Computed values

crystal, system, method, remark, result
otherwise hydrogen-covered silicon (110) surface, "reaction SiH4(g) → SiH3* + H* (dissociative adsorption) at two bonded surface atoms (bare Ge and bare Ge), 1.25 nm² cell", r2SCAN+rVV10, -, "ZPE shift of the forward reaction barrier, from the adsorbed state -0.02 eV; ZPE correction to the apparent activation barrier, measured from the separated reactants 0.02 eV; zero-point correction to E_ads before reaction 0.04 eV; zero-point energy correction to the reaction energy from the separated reactants to the product 0.06 eV"
(100) facet of HfF₄, "ligand transfer F* + B(CH3)3 → CH3* + BF(CH3)2, which hands CH3 to a top Hf atom (originally bonded to 6 F), 1.52 nm² cell", r2SCAN+rVV10, -, "difference in zero-point energy between the transition state and the adsorbed state (TS minus adsorbed) 0.02 eV; zero-point vibrational energy correction to the TS energy, with separated reactants as the zero of energy 0.07 eV; ΔZPE of adsorption before reaction 0.05 eV; zero-point energy correction to the reaction energy, from separated reactants to separated products -0.03 eV"
clean (112̄0) surface of AlN, "reaction Be (adatom) + Al (top layer) → Be (top layer) + Al (adatom) (an adatom's exchange into the top layer), 1.07 nm² cell", r2SCAN+rVV10, -, ZPE correction to E_a -0.03 eV; ZPE contribution to the reaction energy ΔE 0.01 eV
H-covered Si0.75Ge0.25(001)-2×1, "reaction H* + H* → H2(g) (recombinative desorption) at the two atoms of one dimer (Si-H and Si-H), 2.41 nm² cell", r2SCAN+rVV10, one random arrangement of the alloy, ZPE correction to E_a -0.10 eV; ΔZPE of reaction (to separated products) -0.16 eV
Si(110) surface with each topmost Si atom bonded to one H atom, "etch step (*Si)(*SiH)2Si(OH) + HF(g) → (*Si)(*SiH)SiF(OH) + *SiH2 (HF breaking the Si-Si chain bond), 1.25 nm² cell", r2SCAN+rVV10, -, zero-point energy term ΔZPE in the reaction barrier from the adsorbed state -0.12 eV; change in zero-point energy from the separated reactants to the transition state -0.05 eV; ΔZPE for reactant adsorption 0.08 eV; ZPE correction to the reaction energy (separated reactants → product) 0.04 eV
α-cristobalite SiO2(101) with 4.9 single silanols per nm², "reaction O-Sn(NMe2)3* + H → O-Sn(NMe2)2* + HNMe2 (ligand's removal by a hydrogen atom; following O-H* + Sn(NMe2)4 → O-Sn(NMe2)3* + HNMe2; the grafted Sn is bonded to one O of the surface), 1.63 nm² cell", r2SCAN+rVV10, the surface has already gained unpaired spins, "ZPE shift of the forward reaction barrier, from the adsorbed state -0.09 eV; zero-point correction to E_ads before reaction 0.16 eV"
β-Si₃N₄(0001) surface with 6.0 NH₂ groups and 6.0 NH groups per nm², "etch step (*N)2(*NH)SiF + H2O(g) → (*N)2SiF(OH)···*NH2 (H2O adding across the Si-N back bond (to *NH); biaxially strained by -4%), 1.38 nm² cell", r2SCAN+rVV10, -, zero-point energy term ΔZPE in the reaction barrier from the adsorbed state -0.06 eV; change in zero-point energy from the separated reactants to the transition state 0.01 eV; ΔZPE for reactant adsorption 0.07 eV; ZPE correction to the reaction energy (separated reactants → product) 0.15 eV
otherwise H-covered InN(0001), "reaction GaH(g) + NH2* → NH(GaH2)* (insertion in a surface bond) at a surface In atom, H on three top atoms in four, a neighbouring In bears H, 1.30 nm² cell", r2SCAN+rVV10, the surface rearranged as it relaxed, "ZPE shift of the forward reaction barrier, from the adsorbed state -0.20 eV; ZPE correction to the apparent activation barrier, measured from the separated reactants -0.07 eV; zero-point correction to E_ads before reaction 0.13 eV; zero-point energy correction to the reaction energy from the separated reactants to the product -0.03 eV"
bare wurtzite ZnO(10-10), "reaction WF6 → WF5* + F* (dissociative adsorption), 1.34 nm² cell", r2SCAN+rVV10, -, "ZPE shift of the forward reaction barrier, from the adsorbed state -0.02 eV; ZPE correction to the apparent activation barrier, measured from the separated reactants 0.00 eV; zero-point correction to E_ads before reaction 0.02 eV; zero-point energy correction to the reaction energy from the separated reactants to the product 0.00 eV"
fluorinated m-HfO₂(1̄11) with 18.3 F/nm², "ligand transfer F* + Al(C2H5)3 → C2H5* + AlF(C2H5)2, which hands C2H5 to a top Hf atom (originally bonded to 5 F and 3 O), 1.31 nm² cell", r2SCAN+rVV10, "the starting site has a lower form; the surface is metastable, as it has a lower form", "difference in zero-point energy between the transition state and the adsorbed state (TS minus adsorbed) 0.02 eV; zero-point vibrational energy correction to the TS energy, with separated reactants as the zero of energy 0.05 eV; ΔZPE of adsorption before reaction 0.03 eV; zero-point energy correction to the reaction energy, from separated reactants to separated products 0.02 eV"
otherwise adsorbate-free GaAs(110) surface, "reaction H2(g) + CH3* → H* + CH4(g) (exchange with a surface group; the molecule's H atom bonds to the surface group's C atom, and the rest of the molecule stays on the surface) at a surface Ga atom, a neighbouring As bears H, 1.35 nm² cell", r2SCAN+rVV10, -, "ZPE shift of the forward reaction barrier, from the adsorbed state 0.01 eV; ZPE correction to the apparent activation barrier, measured from the separated reactants 0.06 eV; zero-point correction to E_ads before reaction 0.05 eV; zero-point energy correction to the reaction energy from the separated reactants to the separated products 0.15 eV"
Ge(100)-p(2×2) with tilted dimers and no adsorbates, "reaction HfCl3* → HfCl2* + Cl* (further dissociation; following HfCl4 → HfCl3* + Cl*; the grafted Hf is bonded to two Ge of the surface), 1.28 nm² cell", r2SCAN+rVV10, -, ZPE correction to E_a -0.01 eV